Calculated properties

Au5NiBi [P4/mmm] / HSE06 / mean density of states in a window of roughly ±0.2 eV centred on EF: 0.379 states/eV per atom / elastic stiffness c11: 134.2 GPa / elastic stiffness c12: 105.8 GPa / elastic stiffness c13: 92.02 GPa / elastic stiffness c33: 145.9 GPa / elastic stiffness c44: 32.05 GPa
TaSe2 [R-3m], under biaxial strain of -0.8% in the (0001) plane / r²SCAN+D3(BJ) / mean density of states in a window of roughly ±0.2 eV centred on EF: 0.509 states/eV per atom / average electron speed at the Fermi level: 5.240 10⁵ m/s / total energy per atom referenced to zero strain: 1.463 meV per atom / half-trace of the in-plane stress tensor (compression negative): -1.329 GPa
TiBiO3 [Pm-3m] / WC / mean density of states in a window of roughly ±0.2 eV centred on EF: 0.462 states/eV per atom
Sc2MnCuAl4 [Amm2] / LDA / mean density of states in a window of roughly ±0.2 eV centred on EF: 0.703 states/eV per atom / degree of spin polarisation around EF: -25.01 % / largest on-site spin moment: 1.772 Bohr magnetons
ordered GeS1.5Te0.5, isolated sheet / r²SCAN / mean density of states in a window of roughly ±0.2 eV centred on EF: 0.209 states/eV per atom
Sc2NbB6 [P6/mmm], [11-20], [1-100] shear strain component = +3.6% / HSE06 / mean density of states in a window of roughly ±0.2 eV centred on EF: 0.136 states/eV per atom
NbFe3 [Pm-3m] / r²SCAN+SOC / mean density of states in a window of roughly ±0.2 eV centred on EF: 0.838 states/eV per atom / largest on-site spin moment: 1.938 Bohr magnetons / maximum on-site orbital magnetic moment (absolute value): 0.068 Bohr magnetons
Ba2IrPtIn4 [Amm2], uniaxial [010] strain of -1% / optPBE-vdW (remark: doubtful) / mean density of states in a window of roughly ±0.2 eV centred on EF: 0.442 states/eV per atom